We ran r²SCAN+rVV10 on KTmGeCl6 in P312 and found that its average electron effective mass is 1.40 m0. When Cl5ORb2Ta in I4mm is calculated with r²SCAN+rVV10, the average electron effective mass is 1.60 m0. We ran r²SCAN+rVV10 on C10H8N4O2 in P-1 and found that its average electron effective mass is 8.60 m0. We ran r²SCAN on AuSSe2SrY in Cmcm and found that its average electron effective mass is 0.37 m0. When Cs3SmTb2Te6 in C2/m is calculated with r²SCAN+rVV10, the average electron effective mass is 0.46 m0. When C12H13O9Rb in P-1 is calculated with r²SCAN+rVV10, the average electron effective mass is 9.70 m0. We ran r²SCAN+rVV10 on Ba4ClIN2 in R-3m and found that its average electron effective mass is 0.59 m0. We ran r²SCAN+rVV10 on GdKTe2 in R-3m and found that its average electron effective mass is 0.63 m0. When RuSbAs in Pmn21 is calculated with r²SCAN, the average electron effective mass is 0.79 m0. We ran r²SCAN+rVV10 on KPuSnS3 in P21/m and found that its average electron effective mass is 9.10 m0. When Tl3La2ScS6 in C2/m is calculated with r²SCAN+rVV10, the average electron effective mass is 0.96 m0. When Ba2BiGaO in P21/m is calculated with r²SCAN+rVV10, the average electron effective mass is 0.20 m0. When Ca2MoO6Zr in P21/c is calculated with r²SCAN+U, the average electron effective mass is 1.60 m0. We ran r²SCAN on Al2Ba3N4 in C2/c and found that its average electron effective mass is 1.10 m0. When S4SnU in C2/m is calculated with r²SCAN+rVV10, the average electron effective mass is 3.90 m0. When Bi2BrF5 in Immm is calculated with r²SCAN, the average electron effective mass is 0.47 m0. When Cl7CsNa2Sn2 in Imm2 is calculated with r²SCAN+rVV10, the average electron effective mass is 0.56 m0. We ran r²SCAN+rVV10 on Br3RhTe6 in R-3c and found that its average electron effective mass is 0.52 m0. We ran r²SCAN+U on Ga2MnNa2O6 in C2/m and found that its average electron effective mass is 8.30 m0. When AuLaOSe in Cmme is calculated with r²SCAN, the average electron effective mass is 0.95 m0. We ran r²SCAN+rVV10 on Cd3MnTe4 in Pmm2 and found that its average electron effective mass is 0.18 m0. When K2Zn(H2P2O7)2·2H2O in P-1 is calculated with r²SCAN, the average electron effective mass is 0.52 m0. We ran r²SCAN on BaCuO3Sr in Imm2 and found that its average electron effective mass is 1.60 m0. When Ba2N8Np3Sr in R3m is calculated with r²SCAN, the average electron effective mass is 4.40 m0.